Calculated properties

DFT (r2SCAN) run on TlIO3 (R3m) (remark: doubtful: two programs disagree under PBEsol) finished: calculated lowest direct bandgap = 3.062 eV
r²SCANh run on Na2HgS2 (I4/mmm) finished: calculated lowest direct bandgap = 2.796 eV
DFT-PBEsol run on Ga3V2 (C2/m) finished: average DOS within approximately ±0.2 eV of the Fermi level = 0.441 states/eV per atom, Hill shear modulus = 78.19 GPa, VRH Young's modulus = 197.3 GPa, Poisson's ratio (Hill) = 0.262, vL (polycrystal) = 5.746 km s⁻¹, vt (polycrystal) = 3.265 km s⁻¹
hybrid DFT (HSE06) run on Au2Ta (I4/mmm) (remark: doubtful: it includes the strain energy of another functional's geometry) finished: ΔEf = 0.06 eV atom⁻¹
DFT-PBEsol run on Ga5InP4As2 (P3m1) finished: effective mass of electrons = 0.06 m_0
DFT-PBEsol run on chalcopyrite silver gallium sulfide finished: ΔEf = -0.52 eV atom⁻¹; vs expt.: formation enthalpy -302.8 kJ/mol (298 K, EMF)
DFT-PBEsol run on InCrAu2O4 (C2/m) (remark: not the ground state) finished: Hill shear modulus = 43.83 GPa, VRH Young's modulus = 120.2 GPa, maximum zone-centre vibrational frequency of the computational cell = 655.6 cm-1, largest single-site spin moment (m_max) = 2.557 μ_B, Poisson's ratio (Hill) = 0.372, vL (polycrystal) = 4.656 km s⁻¹
PET-OMat-S (machine-learned potential) run on TlLi2SbBr6 (R-3) finished: cell volume per atom = 34.1 Å³ per atom
hybrid DFT (HSE06) run on ZnMgGeS4 (I-4) finished: calculated lowest direct bandgap = 3.538 eV
DFT-PBEsol run on InAl3Sb4 (P-43m), at 1 GPa (remark: without LO-TO splitting) finished: highest-frequency Γ mode without LO–TO splitting = 327 cm-1
DFT (r2SCAN) run on AlCuLa2 (Pmm2) finished: cell volume per atom = 25.0 Å³ per atom
HSE06+D3(BJ) run on ordered InSe0.25S0.75 (Cm) finished: calculated lowest direct bandgap = 1.492 eV, hole effective mass (harmonic mean over directions) = 0.316 m_0, Hill shear modulus = 18.38 GPa, VRH Young's modulus = 46.92 GPa, Poisson's ratio (Hill) = 0.276